When the reaction Ge-O + H2O → Ge-OH + H-O of one molecule with one Ge-O bond in a-GeO2 (at one typical 1.76 Å bond of the attacked GeO4 unit, leaving O shared by 2 Ge with a bond angle of 126°, product-state values) is calculated with r²SCAN+rVV10 (remark: a learned potential made the glass; other bonds change too), the distance of the departing oxygen atom from the attacked germanium atom is 4.14 angstrom, the Ge(attacked)–O(molecule) distance is 1.79 angstrom, the interatomic distance between the reacting molecule's O and the migrating H is 3.31 angstrom and the distance of the transferred hydrogen atom from the leaving oxygen atom is 0.97 angstrom.